Simulation summary

When Ba3OS2 [P-3m1] (+2.4% uniaxial deformation along [1-100], cell otherwise fixed) is calculated with r2SCAN meta-GGA, the lowest optical phonon at the zone centre (negative if imaginary) is 26.89 cm⁻¹.
When ClF6K [R-3] (under uniaxial strain of +1.5% in the [11-20] direction) is calculated with r2SCAN meta-GGA, the lowest optical phonon at the zone centre (negative if imaginary) is 60.74 cm⁻¹, the mean electronic relative permittivity is 2.461 and the long-wavelength refractive index (mean over directions) is 1.569.
We ran r2SCAN meta-GGA on BaCdIn3 [I-4m2] (under uniaxial strain of -1% in the [100] direction) and found that its lowest optical phonon at the zone centre (negative if imaginary) is 32.26 cm⁻¹.
When ordered AgInS1.5Se0.5 [C2] is calculated with PET-MAD-S 1.6 (machine-learned potential), the lowest optical phonon at the zone centre (negative if imaginary) is 14.04 cm⁻¹.
When chalcopyrite Ga0.5Al0.5N (under biaxial strain of -2.25% in the (001) plane) is calculated with PET-OMat-S (machine-learned potential), the lowest optical phonon at the zone centre (negative if imaginary) is 208.9 cm⁻¹, the mean lattice thermal conductivity at 300 K is 94.16 W/(m K), the lattice thermal conductivity across the c axis at 300 K is 90.03 W/(m K), the lattice thermal conductivity along the c axis at 300 K is 102.4 W/(m K) and the mean lattice thermal conductivity at 300 K with a single isotope of each element is 99.32 W/(m K).
We ran GGA-PBEsol on GeIr [P213] and found that its lowest optical phonon at the zone centre (negative if imaginary) is 91.60 cm⁻¹.
We ran GGA-PBEsol on MgHfCuZn [F-43m] and found that its lowest optical phonon at the zone centre (negative if imaginary) is 128.6 cm⁻¹, its electron-phonon coupling constant λ is 0.308 and its electrons' mean free path at 300 K is 8.935 nm.
We ran HSE06+D3 on As2F2O6Zr [P-3m1] (P = 8 GPa) and found that its lowest optical phonon at the zone centre (negative if imaginary) is 70.98 cm⁻¹.
We ran r2SCAN meta-GGA on ScGaAl2N4 [P4mm] and found that its lowest optical phonon at the zone centre (negative if imaginary) is 151.9 cm⁻¹, its mean lattice thermal conductivity at 300 K is 7.097 W/(m K), its lattice thermal conductivity across the c axis at 300 K is 7.674 W/(m K), its lattice thermal conductivity along the c axis at 300 K is 5.944 W/(m K) and its mean lattice thermal conductivity at 300 K with a single isotope of each element is 7.106 W/(m K).
We ran r2SCAN meta-GGA on M'-type O4TaY (under biaxial strain of +1% in the (100) plane) and found that its lowest optical phonon at the zone centre (negative if imaginary) is 111.6 cm⁻¹, its mean electronic relative permittivity is 4.279 and its long-wavelength refractive index (mean over directions) is 2.069.
We ran WC on AuCuHfZn [F-43m] and found that its lowest optical phonon at the zone centre (negative if imaginary) is 128.8 cm⁻¹.
We ran SevenNet-l3i5 (machine-learned potential) on Cr6N2PdPt [Fm-3m] (sheared by +4.5% between the [001] and [110] axes) and found that its lowest optical phonon at the zone centre (negative if imaginary) is -132.5 cm⁻¹.
When MgPd3 [I4/mmm] is calculated with PET-OMAD-S (machine-learned potential), the lowest optical phonon at the zone centre (negative if imaginary) is 127.4 cm⁻¹.
We ran r2SCAN meta-GGA on ordered BeZn0.5Hg0.5S2 [P-42m] and found that its lowest optical phonon at the zone centre (negative if imaginary) is 67.48 cm⁻¹, its mean electronic relative permittivity is 5.905, its long-wavelength refractive index (mean over directions) is 2.430 and its birefringence (extraordinary less ordinary index) is 0.066.
We ran GGA-PBEsol on Ga2O3 [R-3] (at 9 GPa) and found that its lowest optical phonon at the zone centre (negative if imaginary) is 139.3 cm⁻¹, its mean electronic relative permittivity is 4.155 and its long-wavelength refractive index (mean over directions) is 2.038. In the lab, Ga2O3 (β, C2/m) at ambient pressure shows an electronic permittivity of 3.6 and a refractive index of 1.9 (approximate, near infrared).
When AgHf4Rh [P4/mmm] is calculated with PET-MAD-S 1.6 (machine-learned potential), the lowest optical phonon at the zone centre (negative if imaginary) is 59.00 cm⁻¹.